Calculated properties

At the DFT (r2SCAN) level, tetragonal Ti3Co2Ni (space group P4/mmm, no. 123) shows an ε2^inter(3 eV) of 27 and an ε2^inter(5 eV) of 11. According to DFT (r2SCAN), orthorhombic YScCu (space group Pnma, no. 62) has an ε1 at 633 nm of -2.1 and an imaginary part of the relative permittivity at 633 nm of 16. At the DFT (r2SCAN) level, beta-BaB2O4 shows a ∂Eg/∂p of 85.1 meV/GPa, a theoretical change in band gap per unit volumetric strain of -4.09 eV, a theoretical logarithmic volume derivative of the minimum direct bandgap of -4.38 eV and a bulk modulus (K) of 48.1 GPa. Experiment gives it a bulk modulus of 60.6 GPa (β). According to DFT (r2SCAN), monoclinic K3Yb(SO4)3 (space group Cc, no. 9) has a magnetization M of 0.1 Bohr magnetons per atom.